Computed values

| crystal | space group | method | remark | highest optical phonon frequency at Γ [cm^-1] |
|---|---|---|---|---|
| double perovskite Sr2CdTeO6 | - | r²SCAN | without LO-TO splitting | 718 |
| KSi2O4(OH) | C2/m | r²SCAN | without LO-TO splitting | 1706 |
| body-centered cubic trisilver phosphate | - | r²SCAN | without LO-TO splitting | 980 |
| normal spinel cobalt gallate | - | r²SCAN+U | without LO-TO splitting | 712 |